Task: estimate the LAK on r2SCAN geometries result for S-doped GaP (F-43m, 7.7×10²⁰ cm⁻³, 3.12% of P sites substituted) (neutral dopants on a regular lattice, r2SCAN cell of the dopant-free crystal, SOC off) (remark: not checked against measurements; the sampled k-points may miss some valleys).
Answer: Fermi energy EF above the conduction-band minimum (CBM) 0.216 eV

Q: What does DFT (r2SCAN) give for Br-doped ZnSe (F-43m, 3.4×10²⁰ cm⁻³, 1.56% of Se sites substituted) (neutral dopants on a regular lattice, r2SCAN cell of the dopant-free crystal, SOC off) (remark: not checked against measurements)?
A: The εF − εc for the undoped host with a jellium background at matched electron concentration is 0.878 eV.

Task: estimate the TASK on r2SCAN geometries result for the P63mc phase of InN incorporating 2.0×10²¹ Se atoms per cm³ in place of 6.25% of its N atoms (neutral dopants on a regular lattice, r2SCAN cell of the dopant-free crystal, SOC off) (remark: not checked against measurements).
Answer: EF − EC (rigid-band approximation, undoped host at the same electron concentration) 2.061 eV and rigid-band DOS at EF of the host at the same n-type carrier concentration 2.7e+21 per eV per cm³

Q: What does HSE06 on r2SCAN geometries give for wurtzite CdS (P6₃mc) in which Cl replaces 6.25% of the S atoms, a dopant density of 1.2×10²¹ cm⁻³ (periodic dopant array, charge state q = 0, cell fixed to the undoped r2SCAN+rVV10 lattice, no SOC) (remark: not checked against measurements)?
A: The Fermi energy EF above the conduction-band minimum (CBM) is 1.368 eV.

Q: What does DFT (r2SCAN) give for α-Ga2O3 (R-3c) with Nb on 1.56% of the Ga sites (6.5×10²⁰ cm⁻³) (periodic array of neutral dopants, at the undoped r2SCAN lattice, no spin-orbit coupling) (remark: not checked against measurements; dopant states pin the Fermi level, so the carrier count is an estimate)?
A: The Fermi energy EF above the conduction-band minimum (CBM) is 0.369 eV.

Q: What does DFT (r2SCAN) give for wurtzite CdSe (P6₃mc) in which In replaces 6.25% of the Cd atoms, a dopant density of 1.1×10²¹ cm⁻³ (periodic dopant array, charge state q = 0, cell fixed to the undoped r2SCAN+rVV10 lattice, no SOC) (remark: not checked against measurements; the Fermi level is uncertain)?
A: The Fermi energy EF above the conduction-band minimum (CBM) is 1.380 eV.

Q: What does LAK on r2SCAN geometries give for AlP (F-43m) with a substitutional tellurium concentration of 1.5×10²¹ cm⁻³ (6.25% of the phosphorus sublattice) (neutral dopants on a regular lattice, r2SCAN cell of the dopant-free crystal, SOC off) (remark: not checked against measurements)?
A: The EF − EC (rigid-band approximation, undoped host at the same electron concentration) is 0.477 eV and the rigid-band DOS at EF of the host at the same n-type carrier concentration is 5.8e+21 per eV per cm³.

Q: What does LAK on r2SCAN geometries give for Cl-doped MgZnO2 (Pmc2₁), 6.25% Cl_O, 2.6×10²¹ cm⁻³ (ordered alloy, periodic array of neutral dopants, site beside 2 Mg and 2 Zn, at the undoped r2SCAN lattice, site symmetry m, no spin-orbit coupling) (remark: not checked against measurements; another form is close in energy, and other methods may prefer it)?
A: The Fermi energy EF above the conduction-band minimum (CBM) is 1.522 eV.

Task: estimate the TASK on r2SCAN geometries result for Sn-doped AlP (F-43m, 3.8×10²⁰ cm⁻³, 1.56% of Al sites substituted) (neutral dopants on a regular lattice, r2SCAN cell of the dopant-free crystal, SOC off) (remark: not checked against measurements).
Answer: EF − EC (rigid-band approximation, undoped host at the same electron concentration) 0.245 eV and rigid-band DOS at EF of the host at the same n-type carrier concentration 2.5e+21 per eV per cm³

Task: estimate the LAK on r2SCAN geometries result for Te-substituted InN (P63mc, N-site dopant fraction 1.39%, dopant density 4.5×10²⁰ cm⁻³) (neutral dopants on a regular lattice, r2SCAN cell of the dopant-free crystal, SOC off) (remark: not checked against measurements).
Answer: εF − εc for the undoped host with a jellium background at matched electron concentration 1.181 eV

Task: estimate the TASK on r2SCAN geometries result for MgZnO2 (Pmc2₁) with Hf replacing 3.12% of the Mg atoms, a dopant density of 6.6×10²⁰ cm⁻³ (ordered alloy, periodically repeated neutral dopants, lattice constants fixed at the undoped r2SCAN values, no SOC) (remark: not checked against measurements).
Answer: εF − εc for the undoped host with a jellium background at matched electron concentration 1.033 eV

Task: estimate the DFT (r2SCAN) result for BP (F-43m) with a substitutional sulfur concentration of 1.3×10²¹ cm⁻³ (3.12% of the phosphorus sublattice) (neutral dopants on a regular lattice, r2SCAN cell of the dopant-free crystal, SOC off) (remark: not checked against measurements).
Answer: εF − εc for the undoped host with a jellium background at matched electron concentration 0.305 eV

Q: What does LAK on r2SCAN geometries give for wurtzite CdS (P63mc) with Al on 1.39% of the Cd sites (2.8×10²⁰ cm⁻³) (periodic array of neutral dopants, at the undoped r2SCAN+rVV10 lattice, no spin-orbit coupling) (remark: not checked against measurements)?
A: The EF − EC (rigid-band approximation, undoped host at the same electron concentration) is 0.625 eV and the rigid-band DOS at EF of the host at the same n-type carrier concentration is 8.5e+20 per eV per cm³.

Task: estimate the DFT (r2SCAN) result for the P63mc phase of InN incorporating 2.0×10²¹ Sn atoms per cm³ in place of 6.25% of its In atoms (neutral dopants on a regular lattice, r2SCAN cell of the dopant-free crystal, SOC off) (remark: not checked against measurements).
Answer: εF − εc for the undoped host with a jellium background at matched electron concentration 2.067 eV

Task: estimate the TASK on r2SCAN geometries result for AlAs (F-43m) with Sn on 1.56% of the Al sites (3.4×10²⁰ cm⁻³) (periodic array of neutral dopants, at the undoped r2SCAN lattice, no spin-orbit coupling) (remark: not checked against measurements; dopant states pin the Fermi level, so the carrier count is an estimate).
Answer: EF − EC (rigid-band approximation, undoped host at the same electron concentration) 0.089 eV and rigid-band DOS at EF of the host at the same n-type carrier concentration 1.3e+21 per eV per cm³

Task: estimate the DFT (r2SCAN) result for hydrogen-doped GeO2 in the rutile (P42/mnm) structure (H on 2.08% of O sites, 1.5×10²¹ H atoms per cm³) (neutral dopants on a regular lattice, r2SCAN cell of the dopant-free crystal, SOC off) (remark: not checked against measurements; the Fermi level is uncertain).
Answer: Fermi energy EF above the conduction-band minimum (CBM) 0.848 eV

Task: estimate the DFT (r2SCAN) result for In2O3:Mo (Ia-3, [Mo] = 4.8×10²⁰ cm⁻³, 1.56% of In sites) (neutral dopants periodically arranged on sites of symmetry -3 with 6-fold oxygen coordination, undoped lattice constants from r2SCAN, SOC omitted) (remark: not checked against measurements; another form is close in energy, and other methods may prefer it; dopant states pin the Fermi level, so the carrier count is an estimate).
Answer: EF − EC (rigid-band approximation, undoped host at the same electron concentration) 0.478 eV and rigid-band DOS at EF of the host at the same n-type carrier concentration 6.2e+20 per eV per cm³

Task: estimate the DFT (r2SCAN) result for β-Ga2O3 (C2/m) with I on 5.56% of the O sites (3.2×10²¹ cm⁻³) (periodic array of neutral dopants, site beside 3 Ga (1 of them tetrahedral), at the undoped r2SCAN lattice, no spin-orbit coupling) (remark: not checked against measurements).
Answer: Fermi energy EF above the conduction-band minimum (CBM) 1.702 eV

Q: What does LAK on r2SCAN geometries give for Zn2SnO4 (P4122) doped with Si on 3.12% of the Zn sites (7.7×10²⁰ cm⁻³) (neutral dopants periodically arranged on sites of symmetry 2 with 4-fold oxygen coordination, undoped lattice constants from r2SCAN, SOC omitted) (remark: not checked against measurements; another form is close in energy, and other methods may prefer it)?
A: The EF − EC (rigid-band approximation, undoped host at the same electron concentration) is 1.361 eV and the rigid-band DOS at EF of the host at the same n-type carrier concentration is 2.2e+21 per eV per cm³.

Task: estimate the DFT (r2SCAN) result for Se-doped GaP (F-43m, 3.9×10²⁰ cm⁻³, 1.56% of P sites substituted) (neutral dopants on a regular lattice, r2SCAN cell of the dopant-free crystal, SOC off) (remark: not checked against measurements).
Answer: EF − EC (rigid-band approximation, undoped host at the same electron concentration) 0.141 eV and rigid-band DOS at EF of the host at the same n-type carrier concentration 4.3e+21 per eV per cm³